amorphous gallium zinc oxide with an atomic Ga:Zn ratio of 1:5, O atom (bonded to 1 Ga and 3 Zn; 2.98 Å from the defect) at interstitial H (charge +1; as a hydroxyl; nearest metals Zn at 2.3 Å, Zn at 2.3 Å, Zn at 2.5 Å, Zn at 2.6 Å and Zn at 2.6 Å) | HSE06 on r2SCAN geometries (remark: such values missed their lab check; a learned potential made the glass) | C_Q(¹⁷O) 2.95 MHz
amorphous oxide with a metal composition of In:Ga:Zn = 1:1:4, O atom (bonded to 1 In, 1 Ga and 1 Zn at 1.82 to 2.07 Å), melt-quench model no. 5, without defects | LAK on r2SCAN geometries (remark: such values missed their lab check; a learned potential made the glass) | C_Q(¹⁷O) 4.55 MHz
amorphous indium zinc oxide with an atomic In:Zn ratio of 1:1, O atom (bonded to 2 In and 1 Zn; 3.50 Å from the defect) at an O vacancy holding two H (charge +2; as one H on metal and a hydroxyl; the missing O was bonded to 3 In; nearest metals In at 1.9 Å, In at 2.3 Å, In at 2.7 Å, Zn at 3.3 Å and Zn at 3.4 Å) | LAK on r2SCAN geometries (remark: such values missed their lab check; a learned potential made the glass; includes a lasting rearrangement of the glass) | C_Q(¹⁷O) 4.89 MHz
amorphous oxide with a metal composition of In:Ga:Zn = 2:3:1, O atom (bonded to 1 In, 1 Ga and 1 Zn; 3.01 Å from the defect) at an O vacancy with one H 3.9 Å away (charge -1; as H on metal; the missing O was bonded to 1 In, 2 Ga and 1 Zn; the metals nearest to the vacant site are Zn at 1.5 Å, Ga at 1.8 Å, Ga at 2.1 Å, Zn at 2.6 Å and In at 3.6 Å) | LAK on r2SCAN geometries (remark: such values missed their lab check; a learned potential made the glass; metals trap two of the electrons, and in HSE06 such forms are almost never as stable as charge +1; the sign means little, as η is near 1) | C_Q(¹⁷O) 4.12 MHz
amorphous oxide with a metal composition of In:Ga:Zn = 10:1:1, O atom (bonded to 3 In; 3.33 Å from the defect) at interstitial H (charge -1; as a hydroxyl; nearest metals In at 2.4 Å, In at 2.7 Å, In at 2.8 Å, Ga at 2.9 Å and In at 3.4 Å) | LAK on r2SCAN geometries (remark: such values missed their lab check; a learned potential made the glass; the structure isn't a minimum in HSE06; it may ionize in a larger cell; metals trap two of the electrons, and in HSE06 such forms are almost never as stable as charge +1; includes a lasting rearrangement of the glass) | C_Q(¹⁷O) 4.90 MHz
amorphous In-Ga-Zn oxide (In:Ga:Zn = 2:1:2), O atom (bonded to 1 In, 1 Ga and 1 Zn; 3.25 Å from the defect) at an O vacancy with one H 2.2 Å away (charge -1; as H on metal; the missing O was bonded to 3 In and 1 Ga; the metals nearest to the vacant site are Ga at 1.6 Å, In at 2.2 Å, In at 2.5 Å, In at 2.5 Å and Ga at 3.4 Å) | r2SCAN (remark: such values missed their lab check; a learned potential made the glass; it may ionize in a larger cell; metals trap two of the electrons, and in HSE06 such forms are almost never as stable as charge +1) | C_Q(¹⁷O) 5.07 MHz | quadrupole asymmetry parameter η 0.18
amorphous In-Ga oxide (In:Ga = 1:2), O atom (bonded to 2 In and 1 Ga; 2.70 Å from the defect) at interstitial H (charge -1; as a hydroxyl; nearest metals Ga at 2.4 Å, Ga at 2.5 Å, Ga at 2.7 Å, Ga at 2.8 Å and In at 3.2 Å) | LAK on r2SCAN geometries (remark: such values missed their lab check; a learned potential made the glass; it may ionize in a larger cell; metals trap two of the electrons, and in HSE06 such forms are almost never as stable as charge +1) | C_Q(¹⁷O) 4.32 MHz
amorphous In-Ga oxide (In:Ga = 3:1), O atom (bonded to 3 In and 1 Ga at 1.88 to 2.30 Å), defect-free, quenched sample 8 | LAK on r2SCAN geometries (remark: such values missed their lab check; a learned potential made the glass) | C_Q(¹⁷O) -2.22 MHz
amorphous indium zinc oxide with an atomic In:Zn ratio of 5:1, O atom (bonded to 3 In and 1 Zn; 3.39 Å from the defect) at an O vacancy (charge 0; the missing O was bonded to 3 In; nearest metals In at 1.6 Å, In at 1.7 Å, In at 2.0 Å and In at 3.8 Å) | r2SCAN (remark: such values missed their lab check; a learned potential made the glass; the sign means little, as η is near 1) | C_Q(¹⁷O) 2.67 MHz | quadrupole asymmetry parameter η 0.91
amorphous In-Zn oxide (In:Zn = 1:3), O atom (bonded to 1 In and 3 Zn; 2.93 Å from the defect) at an O vacancy (charge +2; the missing O was bonded to 1 In and 3 Zn; nearest metals Zn at 2.4 Å, In at 2.4 Å, Zn at 2.5 Å, Zn at 2.7 Å and Zn at 2.9 Å) | r2SCAN (remark: such values missed their lab check; a learned potential made the glass) | C_Q(¹⁷O) -3.09 MHz | quadrupole asymmetry parameter η 0.35
amorphous oxide with a metal composition of In:Ga:Zn = 1:3:2, O atom (bonded to 2 In and 1 Ga at 1.85 to 2.16 Å), melt-quench model no. 8, without defects | r2SCAN with semicore states (remark: such values missed their lab check; a learned potential made the glass) | C_Q(¹⁷O) 4.87 MHz
amorphous oxide with a metal composition of In:Ga:Zn = 3:2:1, O atom (bonded to 4 In; 2.63 Å from the defect) at an O vacancy holding two H (charge 0; as two H on metals; the missing O was bonded to 3 In and 1 Ga; nearest metals In at 2.1 Å, Ga at 2.2 Å, In at 2.4 Å, In at 2.4 Å and Ga at 3.7 Å) | LAK on r2SCAN geometries (remark: such values missed their lab check; a learned potential made the glass; the sign means little, as η is near 1) | C_Q(¹⁷O) 1.69 MHz
amorphous indium zinc oxide with an atomic In:Zn ratio of 1:5, O atom (bonded to 4 Zn; 3.29 Å from the defect) at an O vacancy with one H 3.5 Å away (charge -1; as H on metal; the missing O was bonded to 1 In and 3 Zn; the metals nearest to the vacant site are In at 1.6 Å, Zn at 1.9 Å, Zn at 2.6 Å, Zn at 2.6 Å and Zn at 3.0 Å) | LAK on r2SCAN geometries (remark: such values missed their lab check; a learned potential made the glass; metals trap two of the electrons, and in HSE06 such forms are almost never as stable as charge +1; includes a lasting rearrangement of the glass) | C_Q(¹⁷O) 1.37 MHz
amorphous indium gallium oxide with an atomic In:Ga ratio of 1:5, O atom (bonded to 1 In and 2 Ga at 1.84 to 2.40 Å), melt-quench model no. 4, without defects | r2SCAN with semicore states (remark: such values missed their lab check; a learned potential made the glass) | C_Q(¹⁷O) 5.09 MHz
amorphous indium gallium oxide with an atomic In:Ga ratio of 2:1, O atom (bonded to 2 In and 1 Ga; 3.10 Å from the defect) at an O vacancy (charge +2; the missing O was bonded to 4 In; nearest metals In at 2.3 Å, In at 2.4 Å, In at 2.5 Å, In at 2.8 Å and In at 3.0 Å) | r2SCAN (remark: such values missed their lab check; a learned potential made the glass) | C_Q(¹⁷O) 5.70 MHz | quadrupole asymmetry parameter η 0.32
amorphous indium zinc oxide with an atomic In:Zn ratio of 2:1, O atom (bonded to 3 In and 1 Zn; 3.17 Å from the defect) at an O vacancy holding one H (charge +1; as H on metal; the missing O was bonded to 3 In; nearest metals In at 2.0 Å, In at 2.3 Å, In at 2.4 Å, In at 3.1 Å and In at 3.2 Å) | LAK on r2SCAN geometries (remark: such values missed their lab check; a learned potential made the glass; the structure isn't a minimum in HSE06) | C_Q(¹⁷O) -2.06 MHz
amorphous gallium zinc oxide with an atomic Ga:Zn ratio of 1:1, O atom (bonded to 2 Ga and 2 Zn; to 1 Ga and 3 Zn without the defect; 3.52 Å from the defect) at interstitial H (charge -1; as a hydroxyl; nearest metals Zn at 2.4 Å, Zn at 2.5 Å, Ga at 2.6 Å, Ga at 2.7 Å and Zn at 2.7 Å) | r2SCAN (remark: such values missed their lab check; a learned potential made the glass; metals trap two of the electrons; includes a lasting rearrangement of the glass) | C_Q(¹⁷O) -3.84 MHz | quadrupole asymmetry parameter η 0.47
amorphous In-Zn oxide (In:Zn = 1:2), O atom (bonded to 1 In and 3 Zn; 2.88 Å from the defect) at an O vacancy holding one H (charge -1; as H on metal; the missing O was bonded to 2 In and 2 Zn; nearest metals Zn at 1.9 Å, In at 1.9 Å, Zn at 2.4 Å, In at 2.6 Å and Zn at 3.0 Å) | HSE06 on r2SCAN geometries (remark: such values missed their lab check; a learned potential made the glass; it may ionize in a larger cell; metals trap two of the electrons, and in HSE06 such forms are almost never as stable as charge +1; the sign means little, as η is near 1) | C_Q(¹⁷O) 3.65 MHz
amorphous oxide with a metal composition of In:Ga:Zn = 1:3:6, O atom (bonded to 2 Ga and 2 Zn at 1.91 to 2.19 Å), melt-quench model no. 5, without defects | r2SCAN with semicore states (remark: such values missed their lab check; a learned potential made the glass) | C_Q(¹⁷O) 3.64 MHz
underdense amorphous InGaZnO$_4$ of density 4.75 g/cm³, O atom (bonded to 2 In and 2 Zn; 2.68 Å from the defect) at an O vacancy (charge +2; the missing O was bonded to 3 In and 1 Ga; nearest metals In at 2.0 Å, In at 2.2 Å, Ga at 2.4 Å, In at 2.8 Å and Zn at 3.6 Å) | LAK on r2SCAN geometries (remark: such values missed their lab check; a learned potential made the glass; includes a lasting rearrangement of the glass; the sign means little, as η is near 1) | C_Q(¹⁷O) -3.51 MHz
amorphous oxide with a metal composition of In:Ga:Zn = 5:1:6, O atom (bonded to 1 In and 2 Zn; 3.54 Å from the defect) at interstitial H (charge +1; as a hydroxyl; nearest metals In at 2.6 Å, In at 2.6 Å, Zn at 2.7 Å, Zn at 2.7 Å and In at 3.0 Å) | LAK on r2SCAN geometries (remark: such values missed their lab check; a learned potential made the glass) | C_Q(¹⁷O) 3.62 MHz
amorphous oxide with a metal composition of In:Ga:Zn = 2:1:3, O atom (bonded to 1 In and 2 Zn; 2.72 Å from the defect) at an O vacancy (charge +2; the missing O was bonded to 2 Ga and 2 Zn; nearest metals Ga at 1.9 Å, Zn at 2.4 Å, Ga at 2.4 Å, Zn at 2.5 Å and Zn at 3.6 Å) | r2SCAN (remark: such values missed their lab check; a learned potential made the glass; includes a lasting rearrangement of the glass) | C_Q(¹⁷O) 4.52 MHz | quadrupole asymmetry parameter η 0.43
amorphous indium gallium oxide with an atomic In:Ga ratio of 1:1, O atom (bonded to 1 In and 2 Ga; 2.64 Å from the defect) at interstitial H (charge -1; as H on metal; nearest metals Ga at 1.8 Å, In at 1.9 Å, In at 3.0 Å, In at 3.6 Å and In at 3.7 Å) | r2SCAN (remark: such values missed their lab check; a learned potential made the glass; usually not the lowest form at this charge; includes a lasting rearrangement of the glass) | C_Q(¹⁷O) 5.23 MHz | quadrupole asymmetry parameter η 0.29
amorphous Ga$_2$O$_3$ (a-Ga$_2$O$_3$), O atom (bonded to 3 Ga; 3.15 Å from the defect) at an O vacancy holding two H (charge +2; as one H on metal and a hydroxyl; the missing O was bonded to 3 Ga; nearest metals Ga at 1.9 Å, Ga at 2.3 Å, Ga at 2.5 Å, Ga at 2.7 Å and Ga at 2.9 Å) | r2SCAN (remark: such values missed their lab check; a learned potential made the glass) | C_Q(¹⁷O) 4.79 MHz | quadrupole asymmetry parameter η 0.69